Calculations on VPd2Pt4 in C2/m with r2SCAN yield a ρλ along the worst axis of 13.4 ×10⁻¹⁶ Ω m² and a spin polarization of the current of 20 %.
With r2SCAN, we obtain for Ca2IrPd3Sn4 in P-4m2 a ρλ along the worst axis of 115 ×10⁻¹⁶ Ω m².
With HSE06, we obtain for Ge1 Pt1 S1 in P2₁3 a calculated E_gap of 1.53 eV.
Calculations on Al8 Ir2 W1 in Immm with r2SCAN yield a mean atoms-in-molecules (AIM) basin volume for W of 32.0 Å^3, a mean atoms-in-molecules (AIM) basin volume for Ir of 37.0 Å^3 and a mean atoms-in-molecules (AIM) basin volume for Al of 7.5 Å^3.
Calculations on La1 P1 Pt1 in P6̄m2 with r2SCAN yield a small-sphere absorption in water over the 400–700 nm range of 13 μm²/μm³ and a small-sphere absorption in water over the 700–1350 nm range of 3.1 μm²/μm³.
With r2SCAN, we obtain for Si2 V2 Y1 in I4/mmm an average imaginary part of the interband relative permittivity (800–2500 nm) of 27.
With r2SCAN, we obtain for C22H24N4O8 in P-1 a band gap E_g neglecting spin-orbit coupling (r2SCAN) of 1.43 eV.
With r2SCAN, we obtain for Ca1 Y5 in Amm2 a ρλ along the worst axis of 105 ×10⁻¹⁶ Ω m².